Crystal  System  Method  Remark  Result
vacuum-separated ZrO2 (111) slab containing 5 cation planes and constructed from the nonpolar orthorhombic structure (space group Pbcn)  indexing cell 5.0 Å × 5.6 Å × 5.2 Å, HF uptake of 1 per 48 Å² per side  r2SCAN+rVV10  not checked against measurements; the Pbcn crystal isn't quite a minimum; it may have no barrier to the lower form; sensitive to the arrangement of H; only metastable; the k-mesh can miss a band edge  ionization energy of the surface with the higher vacuum level 7.35 eV; IE (lower-E_vac face) 6.80 eV; electron affinity (EA) at the higher-vacuum-level face 3.08 eV; electron affinity (EA) on the lower-vacuum-level side 2.52 eV; calculated E_gap (counting any surface states) 4.3 eV
unsupported (001) nanosheet comprising 6 cationic layers of orthorhombic Pca21-ZrO2  polar axis c, 1×2 cell, with 2 × (OH⁻ added on the positive face and H⁺ added on the negative face), doped with 1 La for Zr and 1 interstitial H per 53 Å² cell, dopants in the middle layers  r2SCAN+rVV10  not checked against measurements; sensitive to the arrangement of H; the k-mesh can miss a band edge  ionization energy at the positive polar face 6.81 eV; ionization energy of the negative polar surface 6.95 eV; electron affinity of the positive polar surface 2.86 eV; electron affinity χ of the negatively poled surface 3.00 eV; calculated E_gap (counting any surface states) 4.0 eV
substrate-free alpha-Al2O3 film (R-3c corundum) with (11-20) orientation and 6 layers of cations  Miller indices refer to a 4.8 × 4.8 × 13.0 Å cell, 1 O per 36 Å² cell on each surface replaced by 2 Cl each  one-shot HSE06 on r2SCAN+rVV10 orbitals and geometries  not checked against measurements; the k-mesh can miss a band edge  ionization energy averaged over both surfaces 8.39 eV; EA (average of both surfaces) 1.94 eV; calculated E_gap (counting any surface states) 6.4 eV
a free-standing (112) film of 8 cation layers cut from tetragonal (P42/nmc) HfO2  indexed on a 3.6 × 3.6 × 5.2 Å cell, with 2 H2O taken up on each face per 36 Å² cell  one-shot HSE06 on r2SCAN+rVV10 orbitals and geometries  not checked against measurements; it may have no barrier to the lower form; sensitive to the arrangement of H; only metastable; the k-mesh can miss a band edge  ionization energy averaged over both surfaces 7.70 eV; EA (average of both surfaces) 1.12 eV; calculated E_gap (counting any surface states) 6.6 eV
unsupported (111) nanosheet comprising 6 cationic layers of orthorhombic Pca21-Hf0.5Zr0.5O2  polar axis c, Hf and Zr in alternating planes, 1×2 cell, with 2 OH⁻ on the positive face and 2 H⁺ on the negative face, doped with 2 La for Hf and 1 O vacancy per 91 Å² cell, dopants in the outermost cation layer at the positive face  one-shot HSE06 on r2SCAN+rVV10 orbitals and geometries  not checked against measurements; includes a lasting rearrangement of the host; sensitive to the arrangement of H; the k-mesh can miss a band edge  ionization energy at the positive polar face 7.23 eV; ionization energy of the negative polar surface 7.03 eV; electron affinity of the positive polar surface 1.61 eV; electron affinity χ of the negatively poled surface 1.41 eV; calculated E_gap (counting any surface states) 5.6 eV
unsupported (001) nanosheet comprising 4 cationic layers of orthorhombic Pca21-Hf0.5Zr0.5O2  polarization along the c axis, alternating Hf/Zr layers, coverage of 2 H2O per 26 Å² on each surface  HSE06 on r2SCAN+rVV10 geometries  this method missed its lab check; it may have no barrier to the lower form; sensitive to the arrangement of H; only metastable; the k-mesh can miss a band edge  bulk-based ionization potential (IP) of the positive polar face 5.43 eV; bulk-referenced ionization potential of the negatively polarized surface 6.08 eV